Task: estimate the HSE06 result for Se vacancy in AgCuHgSiSe4 (I-4).
Answer: transition level above valence band (+2/0) 0.34 eV and transition level below conduction band (+2/0) 0.51 eV

Q: What does r2SCAN with HSE06 band edges give for Nb on Zr's site in SrZr6O2F22 (P63mc) (site 6c at 0.17 0.83 0.38) (remark: The perfect crystal gains by a distortion that a defect or a carrier set off in another calculation, so it is probably unstable at 0 K, and these numbers are for the undistorted form)?
A: The transition level above valence band (+1/0) is 4.53 eV, the transition level below conduction band (+1/0) is 2.24 eV and the transition level below conduction band (0/-1) is 0.80 eV.

Q: What does r2SCAN with HSE06 band edges give for Cl replacing O in YBiO4 (yttrium bismuth oxide) (P2/c) (site 4g at 0.24 0.06 0.57)?
A: The transition level above valence band (+1/0) is 2.15 eV.

Task: estimate the r2SCAN+rVV10 with HSE06 band edges result for a vacancy on the Ga sublattice in GaAlSb2 (gallium aluminum antimonide) (P-4m2).
Answer: transition level above valence band (-1/-2) 0.34 eV, transition level below conduction band (-1/-2) 0.76 eV, transition level above valence band (-2/-3) 0.66 eV and transition level below conduction band (-2/-3) 0.44 eV

Q: What does r2SCAN with HSE06 band edges give for interstitial Sr in Sr2(NO3)(OH)3 (P-62m) (remark: further charges may be stable)?
A: The transition level above valence band (+1/0) is 2.99 eV and the transition level below conduction band (+1/0) is 1.75 eV.

Q: What does HSE06 give for Ru replacing Hf in non-crystalline Hf0.1818Si0.1818N0.1818O0.4545 (mean over sites) (remark: this method failed its lab check in oxides; a learned potential made the glass; the carrier often lies away from the defect)?
A: The transition level above valence band (+2/+1) is 0.74 eV, the transition level below conduction band (+2/+1) is 3.64 eV, the transition level above valence band (+2/0) is 0.77 eV and the transition level below conduction band (+2/0) is 3.62 eV.

Q: What does r2SCAN with HSE06 band edges give for W replacing Ta in magnesium ditantalate (Pbcn)?
A: The transition level above valence band (+1/0) is 4.03 eV, the transition level below conduction band (+1/0) is 1.73 eV, the transition level above valence band (0/-1) is 5.03 eV, the transition level below conduction band (0/-1) is 0.73 eV, the transition level above valence band (-1/-2) is 5.24 eV and the transition level below conduction band (-1/-2) is 0.52 eV.

Q: What does r2SCAN with HSE06 band edges give for interstitial K in monoclinic zirconium(IV) oxide (P2_1/c) (remark: further charges may be stable)?
A: The transition level above valence band (+1/0) is 4.50 eV and the transition level below conduction band (+1/0) is 0.70 eV.

Q: What does HSE06 give for O replacing Bi in intermetallic Hf2RuPdBi2 (I-42d)?
A: The transition level above valence band (0/-1) is 0.00 eV, the transition level below conduction band (0/-1) is 0.55 eV, the transition level above valence band (-1/-2) is 0.41 eV and the transition level below conduction band (-1/-2) is 0.14 eV.

Q: What does r2SCAN give for F on O's site next to P on Ge's site in α-quartz GeO2 (P3121) (remark: F_O–P_Ge(0) has rearranged away from the named sites)?
A: The transition level above valence band (+2/0) is 2.77 eV.

Q: What does r2SCAN with HSE06 band edges give for W replacing Ta in Bi7Ta3O18 (bismuth tantalum oxide) (P1) (site 1a at 0.83 0.65 0.79)?
A: The transition level above valence band (+1/0) is 2.81 eV and the transition level below conduction band (+1/0) is 0.85 eV.

Q: What does r2SCAN with HSE06 band edges give for W on Nb's site in R-Nb2O5 (C2/m) (remark: further charges may be stable)?
A: The transition level above valence band (+1/0) is 3.19 eV and the transition level below conduction band (+1/0) is 0.54 eV.

Task: estimate the r2SCAN with HSE06 band edges result for interstitial O in SrBi2O6 (strontium bismuth oxide) (P-31m).
Answer: transition level above valence band (+3/+2) 0.92 eV, transition level below conduction band (+3/+2) 1.85 eV and transition level below conduction band (+1/0) 0.88 eV

Q: What does r2SCAN with HSE06 band edges give for a Zn-on-Ag antisite defect in Ag2Zn3F8 (silver zinc fluoride) (C2/m)?
A: The transition level above valence band (+1/0) is 3.48 eV and the transition level below conduction band (+1/0) is 0.12 eV.

Q: What does HSE06 give for interstitial H in Be2GeSiAs4 (I-4)?
A: The transition level above valence band (+1/-1) is 0.77 eV and the transition level below conduction band (+1/-1) is 0.49 eV.

Task: estimate the DD-RSH-CAM result for S vacancy in 1T-PtS2 (P-3m1).
Answer: transition level above valence band (0/-1) 0.59 eV and transition level below conduction band (0/-1) 0.48 eV

Q: What does DD-RSH-CAM give for Pm replacing Pd in BaPdS2 (barium palladium sulfide) (Cmcm) (remark: further charges may be stable; 4f levels left out)?
A: The transition level above valence band (+1/0) is 1.76 eV and the transition level below conduction band (+1/0) is 0.19 eV.

Q: What does DD-RSH-CAM give for a vacancy on the Cu sublattice in stannite-type CuInSe4Zn2?
A: The transition level above valence band (0/-1) is 0.71 eV and the transition level below conduction band (0/-1) is 1.30 eV.

Task: estimate the r2SCAN with HSE06 band edges result for a substitutional Gd atom in c-elemental silicon (remark: 4f levels left out).
Answer: transition level above valence band (+1/0) 0.45 eV, transition level below conduction band (+1/0) 0.70 eV, transition level above valence band (0/-1) 0.71 eV and transition level below conduction band (0/-1) 0.44 eV

Task: estimate the r2SCAN with HSE06 band edges result for a vacancy on the O sublattice in Hf3N2O3 (Cm) (site 2a at 0.81 0 0.32) (remark: further charges may be stable).
Answer: transition level above valence band (+2/+1) 2.09 eV, transition level below conduction band (+2/+1) 2.34 eV, transition level above valence band (+1/0) 2.80 eV and transition level below conduction band (+1/0) 1.62 eV

Q: What does r2SCAN give for Ba on Hf's site next to C on O's site in monoclinic HfO2 (P21/c) (remark: Ba_Hf–C_O(-1) is lower with its parts further apart; Ba_Hf–C_O(-2) is lower with its parts further apart)?
A: The transition level above valence band (-1/-2) is 2.80 eV.

Task: estimate the DD-RSH-CAM result for a vacancy on the As sublattice in MgBeSn2As4 (magnesium beryllium tin arsenide) (I-4).
Answer: transition level above valence band (+1/0) 0.26 eV, transition level below conduction band (+1/0) 1.07 eV, transition level above valence band (0/-1) 0.57 eV and transition level below conduction band (0/-1) 0.76 eV

Q: What does r2SCAN with HSE06 band edges give for Ti on Nb's site in Sr4Nb2O9 (P63/m) (remark: further charges may be stable)?
A: The transition level above valence band (+1/-1) is 1.41 eV and the transition level below conduction band (+1/-1) is 4.00 eV.

Q: What does r2SCAN with HSE06 band edges give for W on Sb's site in ScTiSbO6 (P-31c)?
A: The transition level above valence band (+1/0) is 3.61 eV and the transition level below conduction band (+1/0) is 0.83 eV.

Task: estimate the DD-RSH-CAM result for a vacancy on the Sb sublattice in InAlSb2 (indium aluminum antimonide) (P-4m2) (remark: further charges may be stable).
Answer: transition level above valence band (+1/-1) 0.67 eV, transition level below conduction band (+1/-1) 0.68 eV, transition level above valence band (-1/-3) 1.15 eV and transition level below conduction band (-1/-3) 0.19 eV

Task: estimate the r2SCAN with HSE06 band edges result for Nb replacing Ti in TiSn3O8 (titanium tin oxide) (Immm) (remark: further charges may be stable).
Answer: transition level above valence band (+1/0) 3.05 eV and transition level below conduction band (+1/0) 0.72 eV

Task: estimate the r2SCAN with HSE06 band edges result for a vacancy on the Ti sublattice in Ruddlesden-Popper distrontium titanate.
Answer: transition level above valence band (+1/0) 1.10 eV

Task: estimate the HSE06 result for Mo on V's site in Cu3VTe3S (R3m) (remark: further charges may be stable).
Answer: transition level above valence band (+1/0) 0.40 eV, transition level below conduction band (+1/0) 0.64 eV, transition level above valence band (0/-1) 0.58 eV and transition level below conduction band (0/-1) 0.47 eV

Task: estimate the r2SCAN with HSE06 band edges result for Mn on Ni's site in AgNiSbS3 (P212121) (remark: further charges may be stable).
Answer: transition level above valence band (+1/0) 1.57 eV and transition level below conduction band (+1/0) 0.15 eV

Task: estimate the r2SCAN with HSE06 band edges result for a vacancy on the Te sublattice in AlO6TeY (P-31c).
Answer: transition level above valence band (+3/+2) 1.37 eV, transition level below conduction band (+3/+2) 4.26 eV, transition level above valence band (+2/+1) 2.13 eV and transition level below conduction band (+2/+1) 3.50 eV

Task: estimate the PBE0 result for the Sr-Sr pair (Sr_La–Sr_La) in rhombohedral lanthanum aluminium oxide (remark: the host may rearrange around Sr_La–Sr_La(+2); the host may rearrange around Sr_La–Sr_La(+1)).
Answer: transition level above valence band (+2/+1) 0.37 eV

Q: What does HSE06 give for the Ga-Ga pair (Ga_Ge–Ga_Ge) in diamond-cubic germanium?
A: The transition level above valence band (0/-1) is 0.04 eV and the transition level above valence band (-1/-2) is 0.22 eV.